Task: estimate the SG4 result for LaPtPd4 (space group Cmmm).
Answer: DOS within ~0.4 eV of E_F 0.722 states/eV per atom, Hill-averaged shear modulus G_H 63.43 GPa, VRH Young's modulus 168.1 GPa, isotropic Poisson ratio (VRH) 0.325, polycrystalline longitudinal elastic wave velocity v_l 4.569 km s⁻¹ and shear sound speed (polycrystalline) 2.326 km s⁻¹

Q: What does SCAN+rVV10 give for the tetragonal Al2As3B (100) surface (space group I-4m2, No. 119) (film 7.5 angstroms in thickness)?
A: The electron affinity (EA) is 4.66 eV.